DFT results

With r2SCAN meta-GGA, we obtain for Ac4RhH12 (Im-3m, No. 229) an average volume per atom of 13.2 Å³/atom.
With DFT (PBEsol), we obtain for TaGeAs (P4/nmm) a bulk modulus K of 161 GPa.
Calculations on PtIrO2 (R-3m) with r2SCAN meta-GGA yield a density of 14.04 g cm⁻³, a signed distance to the hull of all other phases (positive above) of 271 meV/atom, a cohesive energy (E_coh) of 5.06 eV per atom and a total density of states (TDOS) at EF of 0.11 per eV per atom.
With Boltzmann equation in r²SCAN, we obtain for MgBe2O3 (Pbcn) a fraction of the phonon thermal conductivity carried by interband tunneling at room temperature (r2SCAN BTE) of 5.12 %, a ratio of κL in the most conductive direction to that in the least conductive at room temperature (Boltzmann transport, r²SCAN) of 1.15, a lattice contribution to the thermal conductivity along the least conducting axis at room temperature, calculated by solving the BTE with the r²SCAN functional of 15.42 W/(m K), a mean relative spectral width of the phonon modes at room temperature from Boltzmann transport theory at the r²SCAN level of 1.67 % and an avg. lattice thermal conductivity (LTC) at room temperature with the r2SCAN meta-GGA of 16.8 W/(m K).
Calculations on half-Heusler LiInSi with r²SCAN+rVV10 yield a formation energy of -0.20 eV per atom.
Calculations on SnGeTe2 (R3m, No. 160) with phonons at Γ and the response to a field (r²SCAN+rVV10) yield a static relative permittivity supplied to AMSET of 126.6 and an effective polar optical phonon energy of 17 meV.
Calculations on Ac2Ti2O7 (Pnma, No. 62) with r2SCAN meta-GGA yield a density of 7.52 g cm⁻³, a signed distance to the hull of all other phases (positive above) of -20 meV/atom and a cohesive energy (E_coh) of 6.94 eV per atom.
With HSE06 hybrid DFT, we obtain for CuWMoO7 (C2) a calculated minimum direct band gap of 2.97 eV.
Calculations on a (0001) slab of ScTi2B4C (R-3m, No. 166) with r2SCAN meta-GGA yield a surface formation energy of 3.56 J/m².
Calculations on Heusler LiPd2Ga (Fm-3m) with r2SCAN meta-GGA yield a net transport spin polarization along the majority-spin direction of 0.00 %.
With PBEsol, with the gap widened to HSE06's, we obtain for PtS2 (P-3m1) (carriers: electrons) an electronic dielectric constant with a scissor shift to the HSE06 band gap of 19.8 and a static permittivity εs (HSE06-corrected band gap) of 21.2.
Calculations on Li2B (R3m, No. 160) with r²SCAN+rVV10 yield a shear modulus of 21 GPa and a Young's modulus (Y) of 52 GPa.
With HSE06+D3, we obtain for CTe2 (Cmce, No. 64) a formation energy of 1.29 eV per atom.
With r²SCAN+rVV10, we obtain for LuOBr (P4/nmm, No. 129) a shear modulus of 29.7 GPa and a Young's modulus (Y) of 72.5 GPa.
With Boltzmann equation in the hybrid HSE06, we obtain for Mg2CuAgSb2 (I-4c2, No. 120) (temperature: 300) (remark: k-mesh untested) a direction-averaged lattice thermal conductivity κ_lat at room temperature from the HSE06 phonon BTE of 0.88 W/(m K), a κL along the lowest-κ direction at room temperature (HSE06, BTE) of 0.85 W/(m K) and a ratio of largest to smallest principal lattice thermal conductivity at room temperature from the phonon Boltzmann equation at the HSE06 level of 1.05.
With r²SCAN+rVV10, we obtain for CsCl-type CaHg (Pm-3m, No. 221) a magnetization M of 0.00 μ_B/atom.
With r2SCAN meta-GGA, we obtain for GeSi3 (R-3m, No. 166) a shear modulus of 66 GPa and a Young's modulus (Y) of 159 GPa.
Calculations on Zr12O23 (P1, No. 1) (gap: G0W0, wavelength: 230, thickness: 500) with G0W0 from r²SCAN yield a calculated G0W0 band gap to which the spectrum is shifted of 2.51 eV and a calculated G₀W₀ gap of 2.51 eV.
With r2SCAN meta-GGA, we obtain for Zr2O (P-31m, No. 162) a shear modulus of 95 GPa and a Young's modulus (Y) of 240 GPa.
With r²SCAN's bands fitted to HSE06's (with spin-orbit coupling), we obtain for Y5ScN6 (C2/m, No. 12) an E_CBM − E_VBM of the bands used (HSE06+SOC) of 1.03 eV.
With DFT (PBEsol), we obtain for Ca4TlPb3 (Im-3m, No. 229) a bulk modulus K of 37 GPa.
Calculations on LiCo4AlO8 (F-43m, No. 216) (temperature: 300, grain: 20) with r²SCAN+U yield a largest eigenvalue of κ_lat (r2SCAN+U, phonon BTE, T = 300 K) of 77.52 W/(m K), an orientation-averaged κph at room temperature with all elements monoisotopic (Boltzmann transport, r2SCAN with a Hubbard U correction) of 77.93 W/(m K), a 4-phonon to total scattering rate ratio τ_4ph⁻¹/τ_tot⁻¹ for heat-carrying modes (phonon BTE, r2SCAN+U, 300 K) of 2.0 %, a thermal-conductivity-weighted median phonon mean free path Λ50 at room temperature (Boltzmann transport, r2SCAN with Hubbard U) of 282.6 nm, a BTE-calculated LTC along the a axis at room temperature using r2SCAN+U of 77.52 W/(m K) and a b-axis lattice thermal conductivity κl at room temperature from Boltzmann transport theory at the r²SCAN+U level of 77.52 W/(m K).
Calculations on KTl3Cu4O4 (Cm) (temperature: 300, bands: hse06, doping: 19) with Boltzmann transport at a constant relaxation time (r²SCAN's bands fitted to HSE06's, with spin-orbit coupling) yield a p-type Seebeck coefficient S (10¹⁹ cm⁻³, 300 K, CRTA) of 366 μV K⁻¹, a conductivity effective mass m*c for 10¹⁹ cm⁻³ p-type doping at room temperature of 1.36 m_0, a Fermi surface complexity factor at a hole concentration of 10¹⁹ cm⁻³ and 300 K of 1.4, a power factor S²σ at optimal hole doping at room temperature for a relaxation time of 10 fs of 7.1 μW/(cm K²), a peak thermoelectric power factor (PF) for holes along the most favourable axis at room temperature with a constant relaxation time of 10 fs of 11.7 μW/(cm K²) and a thermoelectric power factor (PF) anisotropy ratio, best/worst axis, with hole doping optimised for the best axis (T = 300 K) of 3.3.
With r2SCAN meta-GGA, we obtain for a (110) slab of AgCu2AlGeS5 (Cc, No. 9) (remark: may be polar) a surface formation energy of 0.52 J/m².